r2SCAN with half a core hole predicts that an O atom (neighbours Ga at 1.78 Å (which has 4 O), In at 2.12 Å (6 O), In at 2.22 Å (6 O)) in amorphous In-Ga oxide (In:Ga = 1:2) (defect-free, quenched sample 8, 1 eV broadening, energy scale calibrated to ZnO's measured peak) (remark: such values missed their lab check; a learned potential made the glass) has a photon energy at which the O K-edge absorption cross section first reaches 0.25 Mb of 531.35 eV, an O K-edge XAS centroid (528–548 eV) of 538.70 eV, a position of the 1st of 3 absorption peaks at the O K edge of 534.4 eV, an energy position of oxygen K-edge XANES peak 2 of 3 of 537.2 eV and an O K-edge XAS peak energy E_peak (3rd of 3) of 540.7 eV. r2SCAN ΔSCF on r2SCAN+rVV10 geometries gives an O atom (in C6H18N3O3Ti; bonded to H and O; donating an H bond to O) of the adsorbed product of the step O-Ti(NMe2)3* + O3 → O-Ti(NMe2)2(NMeCH2-OOOH)* (earlier: Ti(NMe2)4 binds at O-H and loses NMe2 as HNMe2) on hydroxylated anatase TiO₂(001) surface (4.7 terminal OH/nm²) (surface concentration Γ = 0.78 nm⁻²) (remark: not checked against measurements; the real surface's full reconstruction is left out; the product may have lower forms; less sure, as electrons probably drifted into a level that the hole pulls down) a chemical shift ΔEb of the oxygen 1s binding energy relative to oxygen bonded to oxygen in O₃ vapour of -2.74 eV and a screening contribution to the O 1s binding energy shift vs. O bonded to O in gaseous O₃ of -1.99 eV. rev-vdW-DF2 predicts that Cu in place of one Ti atom 4.5 Å below the Ti(0001) surface (remark: this method missed its lab check on pure metals; magnetic, but relaxed without spin) has a formation energy of substitutional Cu on the Ti site (referenced to the elemental solids) of 0.02 eV. r2SCAN with semicore states gives an In atom (bonded to 5 O at 2.10 to 2.28 Å) in amorphous In-Ga oxide (In:Ga = 2:1) (defect-free, quenched sample 8) (remark: such values missed their lab check, which had only other elements; a learned potential made the glass; the sign means little, as η is near 1) a ¹¹⁵In quadrupole coupling C_Q (eQV_zz/h) of -171 MHz. r2SCAN on HSE06 geometries predicts that Rh incorporated on the Ga sublattice in β-gallium(III) oxide (#12) (charge +1, spin 1/2, on the Ga site with 6 O at a mean 2.00 Å, about Cs symmetry, nucleus: Ga with 6 O at 1.92 to 2.10 Å, 3.08 Å from the atom with the most spin, mean of 2 alike) has a ⁶⁹Ga quadrupolar coupling constant CQ of 12.1 MHz and a N↑ − N↓ in the atom's Voronoi cell of -0.001 electrons. r²SCAN gives an O atom (bonded to 1 In, 1 Ga and 2 Zn; 3.70 Å from the defect) at interstitial H (charge -1; as a hydroxyl; nearest metals Ga at 2.5 Å, In at 2.6 Å, Zn at 2.6 Å, Zn at 3.0 Å and In at 3.1 Å) in a-InGaZnO (In:Ga:Zn = 3:2:1) (remark: such values missed their lab check; a learned potential made the glass; it may ionize in a larger cell; metals trap two of the electrons, and in HSE06 such forms are almost never as stable as charge +1; includes a lasting rearrangement of the glass) a nuclear quadrupole coupling constant C_Q of ¹⁷O of 2.42 MHz and an electric field gradient asymmetry parameter of 0.19. r²SCAN gives substitutional Mo on the Al site at the Al₃Sc(111)/Ru(0001) coincidence interface (solute on the most compressed Al position, 1 solute per 0.87 nm² of interface area, 3:13 surface unit-cell matching, 16.1° relative rotation, Ru strains 2.7% and 2.7%) (remark: not checked against measurements; an idealized interface, with no sites tried inside the Ru) a ΔE_seg from a substitutional site in bulk Al₃Sc (negative = attractive) of 0.32 eV. HSE predicts that the complex formed by Sc incorporated on the Mg sublattice and N incorporated on the O sublattice in B1 magnesium oxide (minimum-energy configuration at every charge state) (remark: not checked against measurements) has a hydrostatic strain-induced shift in formation energy for charge state q = 0 at ΔV/V = -1.5% of 108 meV, a hydrostatic strain-induced shift in formation energy for charge state q = 0 at ΔV/V = +1.5% of -103 meV, a formation energy relative to the unstrained crystal at -2% biaxial strain in the (001) plane, most stable orientation, defect charge 0 of 205 meV, a formation energy relative to the unstrained crystal at +2% biaxial strain in the (001) plane, most stable orientation, defect charge 0 of -177 meV, a ΔE_form (-1% strain, uniaxial stress ∥ [110], q = 0, most stable orientation) of 45 meV and a ΔE_form (+1% strain, uniaxial stress ∥ [110], q = 0, most stable orientation) of -46 meV. r2SCAN on HSE06 geometries gives Ag incorporated on the Hf sublattice in monoclinic hafnia (charge -2, spin 1/2, about C1 symmetry, nucleus: O with 3 Hf at 2.13 to 2.19 Å and 1 Ag at 2.23 Å, 2.23 Å from the atom with the most spin) (remark: in a test radical the isotropic part was over 25% off the all-electron value) a ¹⁷O hyperfine coupling (Axx + Ayy + Azz)/3 of -52.1 MHz and an axial component of the ¹⁷O hyperfine tensor, (A∥ − A_iso)/2 of -19.8 MHz. LAK on r2SCAN geometries gives an O atom (bonded to 4 Zn at 1.95 to 2.02 Å) in a-InGaZnO (In:Ga:Zn = 1:1:4) (quenched, defect-free, sample ID 6) (remark: such values missed their lab check; a learned potential made the glass) a nuclear quadrupole coupling constant C_Q of ¹⁷O of 1.89 MHz. r2SCAN+rVV10 predicts that the etch step (*N)2(*NH)ZrF + HF(g) → (*N)2ZrF2···*NH2 (HF adding across the Zr-N back bond (to *NH); Zr in place of the reacting Si atom; the site also has a dative bond to *NH) on (0001)-oriented β-Si₃N₄ covered by NH₂ and NH species at respective areal densities of 6.0 and 6.0 per nm² (cell area 1.50 nm²) (remark: this method missed its lab check on barriers) has a ΔE‡ relative to the adsorbed reactants of 0.61 eV, a TS energy relative to isolated reactants of -0.20 eV, a back-reaction barrier of 1.57 eV and an overall activation energy (maximum energy increase from any state to any subsequent state) of 0.61 eV. harmonic transition-state theory on r2SCAN+rVV10//rev-vdW-DF2 gives MoOBr₃(a) → MoBr₃(a) + O(a) on the Si-terminated (110) face of Mo₅Si₃ (remark: the same calculation in rev-vdW-DF2 missed its lab check on barriers) a log10 of the forward rate constant in s⁻¹ at 200 °C of 10.3, a log10 of the forward rate constant in s⁻¹ at 300 °C of 10.8, a log10 of the forward rate constant in s⁻¹ at 400 °C of 11.1 and a log10 kb (s⁻¹ per site, unit coverages) at 300 °C of -1.1. r2SCAN with semicore states gives an O atom (bonded to 1 In and 4 Zn at 2.04 to 2.44 Å) in amorphous In-Zn-O with In:Zn = 1:5 (quenched, defect-free, sample ID 3) (remark: such values missed their lab check; a learned potential made the glass) a nuclear quadrupole coupling constant C_Q of ¹⁷O of -3.95 MHz. r²SCAN predicts that trimolybdenum silicide (Mo₃Si) (#223) (Cr₃Si prototype, [100] tensile loading, all other stresses zero) (remark: past the first instability in r2SCAN) has a true stress at 20% elongation of 38.2 GPa, a true stress at 22.5% elongation of 39.0 GPa, a true stress at 25% elongation of 39.6 GPa, a true stress at 27.5% elongation of 39.8 GPa, a true stress at 30% elongation of 39.9 GPa and a true stress at 32.5% elongation of 39.9 GPa. LAK + Landauer transport predicts that the Mg_Ni substitutional defect at the (011) twin boundary of MnP-type NiSi (GB solute coverage = 1.51 atoms nm⁻²) (remark: the same calculation in r2SCAN missed its lab check on pure metals' clean boundaries; may not be converged) has an added area-specific resistance vs. the undoped boundary of -0.11 fΩ m², a resistance–area product (RA) of 1.78 fΩ m², an average electron reflection coefficient of 49.9 % and a Landauer–Büttiker conductance per unit area of 0.2801 ×10¹⁵ S/m². r2SCAN with semicore states gives an In atom (bonded to 6 O at 2.12 to 2.42 Å) in a-InGaZnO (In:Ga:Zn = 5:1:3) (quenched, defect-free, sample ID 6) (remark: such values missed their lab check, which had only other elements; a learned potential made the glass) a ¹¹⁵In quadrupole coupling C_Q (eQV_zz/h) of -167 MHz.